First-principles data

crystal	symmetry	case	theory	remark	energy of formation [eV/atom]	lab value
cubic AlCsH6KNa	F-43m, no. 216	-	PET-OMat-S (machine-learned potential)	-	-0.3	-
tetragonal BiKZn	P4/nmm, no. 129	-	PET-OMat-S+D3(BJ) (machine-learned potential)	-	-0.2	-
monoclinic BiSbSeTe2	C2/m, no. 12	two-dimensional (2D) nanosheet, number of layers: 1	LDA	doubtful: it includes the strain energy of another functional's geometry	-0.2	-
orthorhombic Ba4GeIn2Mg2Si3	Fmm2, no. 42	-	revPBE+D3(BJ)	doubtful: it includes the strain energy of another functional's geometry	-0.3	-
orthorhombic ordered Ta0.5Nb0.5P	Imm2, no. 44	-	PBE	doubtful: it includes the strain energy of another functional's geometry	-1.0	-
monoclinic Fe2GeS2Se	Pc, no. 7	-	MACE-MPA-0 (machine-learned potential)	-	-0.4	-
monoclinic S2Se4Sn3	C2/m, no. 12	two-dimensional (2D) nanosheet, number of layers: 1	PBE+D3(BJ)	-	-0.3	-
tetragonal AlGaO6Te	P-421m, no. 113	-	r2SCAN	-	-2.0	-
rhombohedral ordered In0.5Al0.5Sb	R3m, no. 160	-	PET-MAD-S 1.6+D3(BJ) (machine-learned potential)	-	-0.2	-
tetragonal AgO4Sr2	I4/mmm, no. 139	-	SevenNet-l3i5 (machine-learned potential)	-	-1.6	-
orthorhombic Ag5AuInSn	I212121, no. 24	-	PBEsol	-	-0.1	-
cubic Cl6SnTl2	Fm-3m, no. 225	-	WC	-	-1.0	-
Ba2Pd4P2SbAs	I4mm	-	MACE-MPA-0 (machine-learned potential)	-	-0.8	-
monoclinic CGe5Si5Sn	Cm, no. 8	-	PET-OMat-S (machine-learned potential)	-	0.1	-
orthorhombic CaO4Ti2	Cmcm, no. 63	-	MACE-MPA-0 (machine-learned potential)	-	-3.1	-
rhombohedral AsGa2In2P3	R3m, no. 160	-	PBE	-	-0.3	-
TlAlBr4	C2/m	-	vdW-DF-cx	doubtful: it includes the strain energy of another functional's geometry	-1.3	-
MnP-type NiSi	Pnma	-	PBE	doubtful: it includes the strain energy of another functional's geometry	-0.5	formation enthalpy = -20.6 kcal/mol (298 K)
V2C	P-3m1	-	PBE	doubtful: it includes the strain energy of another functional's geometry	-0.5	V2C (phase not stated): formation enthalpy = -147.5 kJ/mol (298 K)
BaSrH3NSe6	P-62c	-	PBE+D3(BJ)	doubtful: it includes the strain energy of another functional's geometry	-0.5	-
trigonal HfPt3Se4Te4	P3m1, no. 156	-	r2SCAN	doubtful: it includes the strain energy of another functional's geometry	-0.6	-
monoclinic CdO6Sn5	Pm, no. 6	-	PBE+D3(BJ)	-	-1.3	-
AlIn2GaTe3Se	Immm	-	WC	-	-0.3	-
rhombohedral Al4As4GaSb	R3m, no. 160	-	PBEsol	-	-0.3	-
monoclinic HfS2Se2Sn	Pm, no. 6	-	PBE+D3(BJ)	-	-0.9	-
hexagonal CoSiTi	P-62m, no. 189	-	MACE-MPA-0 (machine-learned potential)	-	-0.8	-
Zn3CdTeSe2S	Cm	-	PBEsol	-	-0.6	-
monoclinic AlAsGa3In2Sb5	Cm, no. 8	-	MACE-MPA-0+D3(BJ) (machine-learned potential)	-	-0.1	-
monoclinic HfS2Se2Zr	Cm, no. 8	-	PBE+D3(BJ)	-	-1.5	-
Sn2GeSi	P-4m2	-	r2SCAN	-	0.1	-
Ga2Al3P5	Cm	-	MACE-MPA-0 (machine-learned potential)	-	-0.5	-
ferroelectric orthorhombic HfO2	-	-	PBEsol	-	-3.6	HfO2 (monoclinic, P21/c): formation enthalpy = -1144.7 kJ/mol (298 K)